GeSi5N8 (space group I-4), +1% biaxial strain in the (110) plane; GFN1-xTB (tight binding); conduction-band effective mass 0.88 m_e
ordered Hf0.5Zr0.5Cl4 (space group P2, No. 3); DFT-PBE (remark: doubtful); conduction-band effective mass 6.36 m_e
Ge4SSe7 (space group C2), +1.5% biaxial strain in the (010) plane, other dimensions held; PBE+D3(BJ); conduction-band effective mass 0.81 m_e
cotunnite-type CaF2, uniaxial ε_[010] = -3%, ε⊥ = 0; PBEsol+D3(BJ); conduction-band effective mass 0.74 m_e
SnCSi2O8 (space group C2, No. 5); DFT-PBE; conduction-band effective mass 0.67 m_e
ordered Mo0.5W0.5S2, nanosheet, uniaxial strain of +4.5% in the sheet plane, transverse to the shortest primitive vector; RPBE; conduction-band effective mass 0.36 m_e
ordered Ti0.5Zr0.5GeO4 (space group I-4m2, No. 119), lattice fixed to that of HfZrGe2O8; DFT-PBE (remark: doubtful); conduction-band effective mass 4.04 m_e
ordered Si0.5Ge0.5 (space group P2_1/m, No. 11); DFT-r2SCAN; conduction-band effective mass 0.26 m_e
Pb3HfTi2O9 (space group Pmm2, No. 25); PW91 (remark: doubtful); conduction-band effective mass 1.14 m_e
ordered Mg0.125Cd0.5Zn0.375O (space group Pm, No. 6), under uniaxial strain of -1.2% in the [001] direction; revTPSS (remark: doubtful: the gap is so narrow that the bands may be inverted); conduction-band effective mass 0.07 m_e
Al3GaAs4 (space group P-43m); DFT-PBE; conduction-band effective mass 0.14 m_e
PbWO4 (space group I41/amd); DFT-PBE; conduction-band effective mass 0.92 m_e
CuBiO2 (space group Immm, No. 71), under biaxial strain of -2.25% in the (010) plane, other dimensions fixed; DFT-PBEsol; conduction-band effective mass 0.34 m_e
Ge3Si3N8 (space group Imm2), +3% biaxial strain in the (001) plane; DFT (LDA); conduction-band effective mass 0.38 m_e
ordered KNaSi0.25Ge0.75As2 (space group C2, No. 5), -1.2% (001) biaxial strain; DFT-PBE (remark: doubtful); conduction-band effective mass 1.00 m_e
Cd2ZnS3 (space group P3m1); vdW-DF-cx; conduction-band effective mass 0.13 m_e
CaGa4O7 (space group C2/c); PBE+D3; conduction-band effective mass 0.35 m_e
ordered Mg0.5Cd0.5S (space group R-3m, No. 166), uniaxial ε_[11-20] = -2.4%, ε⊥ = 0; DFT-PBE (remark: doubtful); conduction-band effective mass 0.29 m_e
ordered SnS1.25Se0.75 (space group P3m1, No. 156), -0.5% (0001) biaxial strain; PBE+D3(BJ) (remark: doubtful: the gap is so narrow that the bands may be inverted); conduction-band effective mass 0.33 m_e
CaPb2Sn3O9 (space group P4mm, No. 99); optB88-vdW; conduction-band effective mass 0.23 m_e
HgBr (space group I4/mmm, No. 139); DFT-r2SCAN; conduction-band effective mass 0.35 m_e
Zr2Fe2AsI (space group R3m); DFT-PBE (remark: doubtful); conduction-band effective mass 0.41 m_e
K3InCl6 (space group Fm-3m); LAK; conduction-band effective mass 0.48 m_e
Ag2ZnSiS4 (space group I-42m, No. 121); DFT-r2SCAN; conduction-band effective mass 0.23 m_e